Simulation summary

Formula; Space group; Case; Theory; Remark; Result
K4BeAs2; R-3m, no. 166; Te_As center, 1 out of 8; PET-OMAD-S (machine-learned potential); -; substitution energy -0.7 eV
Si2CGe(010); C2/m, no. 12; film thickness 8.8 Å; PBEsol; -; work function 4.5 eV
Ti2TaSn; P42/mmc, no. 131; Hf_Ti center, 1 out of 16; r2SCAN+rVV10; doubtful: it includes the strain energy of another functional's geometry; substitution energy 0.2 eV
4H-NbSe2; P-6m2; Te substituting for Se (site 3 of 4), 1 in 24; r2SCAN+D3(BJ); -; "lattice constant a 3.469 Å; c-axis length 25.40 Å; average nearest-neighbor distance at the 3-coordinate dopant site 2.783 Å; volumetric strain based on volume per atom 1.152 %"
ScPdAg; I4mm, no. 107; Co_Pd center, 1 out of 9; r2SCAN+rVV10; -; "average DOS within approximately ±0.4 eV of the Fermi level 0.511 states/eV per atom; spin polarization near the Fermi level -1.21 %; total magnetic moment per cell 1.644 μB; maximum atom-resolved spin moment 1.877 μB"
ordered Ti2Ga0.5Al0.5N(11-20); P-6m2, no. 187; film thickness 4.5 Å; PBEsol; -; surface energy γ 2.4 J/m^2
ordered In0.75Al0.25P0.5As0.5; C2, no. 5; neutral P_In center (site 2 of 2), 32-atom supercell, referenced to the pure elements; r²SCAN; -; formation energy 2.7 eV
YNiP2; I-4m2, no. 119; Se_P center, 1 out of 18; PBEsol; -; average DOS within approximately ±0.4 eV of the Fermi level 0.307 states/eV per atom
Al3BN2P2; P-4m2, no. 115; neutral V_N center, supercell of 64 atoms; PBEsol; -; total magnetic moment per cell 0.955 μB
VPd5Au2; I4/mmm; neutral V vacancy, 32-atom cell; HSE06; doubtful: a missing or small moment may come from starting with too little spin, or none; average DOS within approximately ±0.4 eV of the Fermi level 0.472 states/eV per atom
Ni9Ga2As; P4/mmm; neutral Ni vacancy (site 4 of 4), 48-atom cell; PBEsol; -; "average outward displacement of the defect's nearest neighbors -0.034 Å; largest atomic shift in the host crystal 0.049 Å"
ordered Ga0.75Al0.25P0.75As0.25; Pm, no. 6; -; HSE06; -; "computed width of the largest electronic gap close to EF 1.986 eV; computed energy separation between the highest filled and lowest empty states 1.986 eV"
ScAl2N3; P-6m2, no. 187; neutral V_Al center (site 3 of 3), supercell of 48 atoms; r2SCAN+D3(BJ); doubtful: the moment doesn't fit the electron count, so bands are partly filled on this k-mesh; "total magnetic moment per cell 2.541 μB; maximum atom-resolved spin moment 0.485 μB"
orthorhombic CuGeO3; Pmma; Pd substituting for Ge, 25% Pd; r²SCAN; "not the ground state; doubtful: the moment doesn't fit the electron count, so bands are partly filled on this k-mesh"; "total magnetic moment per cell 1.395 μB; maximum atom-resolved spin moment 0.637 μB"
Nb2NiAl3; P63/mmc; (10-10) surface, 4.4 Å film; SOGGA; -; average DOS within approximately ±0.2 eV of the Fermi level 0.915 states/eV per atom
InAuCuBi; P3m1, no. 156; -; PET-MAD-S 1.6 (machine-learned potential); -; lowest zone-centre optic mode frequency (negative when imaginary) 65.62 cm⁻¹
Al4GaN3As2; P1, no. 1; -; r²SCAN; -; CBM effective mass 0.32 m_0
CsHgBrI2(001); P21/m, no. 11; film thickness 8.2 Å; r2SCAN+SOC; doubtful: it includes the strain energy of another functional's geometry; surface energy γ 0.1 J/m^2
Sc2TaNbO8; C2; -; HSE06; -; "computed width of the largest electronic gap close to EF 5.016 eV; computed energy separation between the highest filled and lowest empty states 5.016 eV"
Co3Ni(111); Pm-3m, no. 221; film thickness 6.0 Å; LDA; -; maximum atom-resolved spin moment 1.666 μB
ordered In0.75Ga0.25Se; Pm, no. 6; -; LDA; doubtful: the gap is so narrow that the bands may be inverted; CBM effective mass 0.06 m_0
MnAl2Ge; Cmcm, no. 63; -; PBEsol; -; net magnetic moment μ 0.1 Bohr magnetons per atom
Y2NiGe3; P6/mmm, no. 191; -; HSE06; -; average DOS within approximately ±0.4 eV of the Fermi level 0.288 states/eV per atom
TaMo3Se4Te4; Cm, no. 8; neutral Te_Mo center (site 3 of 3), supercell of 24 atoms; r²SCAN; -; average DOS within approximately ±0.4 eV of the Fermi level 0.215 states/eV per atom
KC2N2I; C2/m, no. 12; -; PBEsol; -; "GH 3.98 GPa; Young's modulus (Voigt–Reuss–Hill average) 10.69 GPa; Poisson's ratio (Voigt–Reuss–Hill average) 0.343; longitudinal sound speed in the polycrystalline material 2.623 km/s; transverse elastic wave velocity in the polycrystal 1.282 km/s; θD from elastic constants 146.8 K"
Fe2Si3Ge5As3P5; P1; -; HSE06; doubtful: it includes the strain energy of another functional's geometry; alloy formation enthalpy from the P1 parent compounds Fe2Si8As3P5 and Fe2Ge8As3P5 15.02 meV atom⁻¹
Ta3VPt8Ni4; I222, no. 23; -; r²SCAN; -; E_f -0.6 eV/atom
YGeBi; Cmcm; neutral Y-on-Bi antisite, 30-atom cell, from the pure elements; LDA; doubtful: it includes the strain energy of another functional's geometry; formation energy -0.3 eV
ScNiSn; P-62m, no. 189; -; HSE06; -; average DOS within approximately ±0.4 eV of the Fermi level 0.278 states/eV per atom
CsCl2(100); I4/mmm, no. 139; film thickness 9.4 Å; PBEsol; -; ionization potential 5.9 eV
Sc6IrAg5; Immm; Mg substituting for Ag (site 1 of 3), 1 in 10; HSE12s; -; average DOS within approximately ±0.4 eV of the Fermi level 0.583 states/eV per atom
NbRhAl2; -; (110) film, about 8 Å thick (on the ordered crystal's own axes), with Ru for the outermost Al; BLYP; -; computed bandgap energy 0.0 eV